IrS2 in Pnma was studied in HSE06 with spin-orbit coupling where it matters, at 300 K, where its hole density-of-states effective mass (HSE06) equals 3.70 mₑ.
Pb5Sn5Se9S in Pmc21 was studied in vdW-DF3-opt2, where its volume per atom equals 27.7 A^3/atom.
Within HSE06, LiBe2InTe4 in Pc is found to have a formation energy of -0.61 eV/atom.
Within r2SCAN+rVV10, Zn4InAsSe4 in P1 is found to have a volume per atom of 23.6 A^3/atom.
Within r2SCAN, MgAg6Al2 in Immm is found to have a formation energy of -0.08 eV/atom.
Within PBEsol, Nb2PSe2 in P63/mmc is found to have a volume per atom of 18.6 A^3/atom.
Ni3GaSi5 in C2/c was studied in r2SCAN, where its total magnetic moment per atom equals 0.00 μB per atom.
Within r2SCAN, CaLaRu4Si4 in P4/mmm is found to have a B0 of 125 GPa.
The (131) surface of Na3YIn2S6 in C2/m (atoms: as cut, against: water) was studied in HSE06, as a correction to r2SCAN, where its HSE06 ionisation potential (IP) equals 5.71 eV and its depth of the HSE06 conduction band minimum below the vacuum level equals 2.62 eV.
Sb_S in BaSnSeS in P21/c was studied in the study of a defect (r2SCAN+rVV10, against HSE06's band edges, with one trapped carrier's self-interaction removed), where its formation energy of the defect with the Fermi level at mid-gap, under growth conditions that favour it equals 0.98 eV.
Within HSE06, AgCuMgSiTe3Se in P1 is found to have a valence-band Nv*K* at the HSE06 level of 1.0, a smallest eigenvalue of the HSE06 hole effective mass tensor of 0.26 mₑ, a mh* in the heaviest direction (HSE06) of 0.97 mₑ, a minimum same-k energy spacing between the topmost valence band and the next near the valence band maximum in HSE06 of 0.06 eV, an assured HSE06 complexity factor for holes of 1.0 and an assured DOS mass md* for holes from HSE06 of 0.47 mₑ.
Within r2SCAN, Ni16Ge14BAs in Pm is found to have a B0 of 146 GPa.